Computed values

Calculations on diffusion of F along the Σ3 (111) symmetric tilt grain boundary with a [1-10] tilt axis in bcc W with RPBE (remark: the same calculation in r2SCAN missed its lab check) yield an Em of interstitial F along [1-10] of 0.46 eV and an Em of interstitial F along [11-2] of 0.46 eV.